DFT results

Formula & Symmetry & Case & Method & Remark & Result \\
\hline
FeIr3 & P4/mmm & Mo substituting for Ir (site 1 of 2), 1 in 24 & HSE06 & doubtful: the cell isn't fully relaxed & ΔE$_{sub}$ 0.1 eV \\
CsBiN & C2/m & (010) surface, 8.1 Å film & r²SCAN+SOC & - & vacuum work function 2.3 eV \\
CsSe$_3$ & P$\bar{1}$, triclinic & - & PBEsol & - & E$_{form}$ -0.5 eV atom⁻¹ \\
Pt$_6$VZr & P4/mmm, tetragonal & - & r²SCAN+D3(BJ) & - & density of states N(E) averaged over approximately E$_F$ ± 0.4 eV 0.576 states/eV per atom; spin polarization around the Fermi energy 43.43 %; maximum spin magnetic moment on a single atom 1.766 μB \\
LuGdO$_3$ & Pnma, orthorhombic & (001) face, film 11.2 angstroms in thickness & PBEsol & - & maximum spin magnetic moment on a single atom 6.859 μB \\
GaCaBa & P4/nmm, tetragonal & - & MACE-MPA-0 (machine-learned potential) & without LO-TO splitting & top zone-centre optical mode 175 cm-1 \\
CrNb$_2$Ta$_2$C$_5$ & R$\bar{3}$m, rhombohedral & titanium-for-tantalum substitution, 1 of 8 replaced & r²SCAN+rVV10 & doubtful: it includes the strain energy of another functional's geometry & ΔE$_{sub}$ -0.8 eV \\
Ga2PAs & P1 & neutral As vacancy (site 1 of 4), 32-atom cell, from the pure elements & MACE-MPA-0 (machine-learned potential) & - & formation energy 2.7 eV \\
GaMn$_8$Ti$_3$ & P3m1, trigonal & magnesium-for-titanium substitution (next to 12 Mn and 4 Ti), 1 of 9 replaced & HSE06 & doubtful: the cells may differ in a second way, such as a distortion that only some of them made, so their differences needn't come from the stated change & density of states N(E) averaged over approximately E$_F$ ± 0.4 eV 0.493 states/eV per atom \\
ordered Mo$_{2.5}$W$_{0.5}$Si & P$\bar{4}$m2, tetragonal & - & RPA@r²SCAN & - & E$_{form}$ -0.2 eV atom⁻¹ \\
Zn$_3$SeTe$_2$ & P6$_3$mc, hexagonal & - & PET-OMat-S (machine-learned potential) & - & B$_0$ 45 GPa \\
InNi$_4$Pd & F$\bar{4}$3m, cubic & lead-for-indium substitution, 1 of 4 replaced & MS-B86bl & doubtful: it includes the strain energy of another functional's geometry & ΔE$_{sub}$ 1.1 eV \\
NbTaSc$_2$O$_8$ & Immm, orthorhombic & - & AM05 & - & atomic volume 12 Å3/atom \\
Zn$_3$S$_2$Se & P31m, trigonal & (10$\bar{1}$0) face, film 5.8 angstroms in thickness & PBEsol & - & specific surface energy 0.5 J/m² \\
Ti$_5$O & C2/c, monoclinic & neutral oxygen monovacancy, supercell of 36 atoms & SG4 & - & density of states N(E) averaged over approximately E$_F$ ± 0.4 eV 0.958 states/eV per atom \\
AgZnAsO4 & I-4 & (100) surface, 7.5 Å film & PBEsol & - & specific surface energy 0.7 J/m² \\
PtTeSe4 & - & sheet & PBEsol & - & ionization potential 5.1 eV \\
HfCdF$_6$ & Fm$\bar{3}$m, cubic & (001) face, film 8.4 angstroms in thickness & HISS+SOC & - & calculated E$_g$^dir 8.689 eV \\
MoTiZr$_2$C$_4$ & P$\bar{1}$, triclinic & - & PBEsol & - & density of states N(E) averaged over approximately E$_F$ ± 0.4 eV 0.335 states/eV per atom \\
Au$_4$LaBa & P6/mmm, hexagonal & (11$\bar{2}$0) face, film 4.8 angstroms in thickness & PBEsol & - & specific surface energy 0.9 J/m² \\
pyrochlore Sn$_2$La$_2$O$_7$ & - & niobium-for-tin substitution, 1 of 8 replaced & vdW-DF2 & doubtful: the moment doesn't fit the electron count, so bands are partly filled on this k-mesh & total magnetic moment per cell 0.888 μB; maximum spin magnetic moment on a single atom 0.609 μB \\
CuAg$_4$ & - & thin (001)-oriented layer, around 9 Å thick, {111} surface in the parent cubic setting, substitutional Au on the outermost Ag sites & WC & - & density of states N(E) averaged over approximately E$_F$ ± 0.2 eV 0.287 states/eV per atom \\
Sn$_2$Al$_{19}$Pt$_{28}$La$_7$ & P$\bar{1}$, triclinic & middle dopant pair & PBEsol & - & density of states N(E) averaged over approximately E$_F$ ± 0.4 eV 0.318 states/eV per atom; pair binding energy (negative = bound) -0.042 eV \\
Hf3SnS4Se4 & P3m1 & Sb substituting for S (site 2 of 4), 1 in 12 & r2SCAN & doubtful & total magnetic moment per cell 0.125 μB; maximum spin magnetic moment on a single atom 0.031 μB \\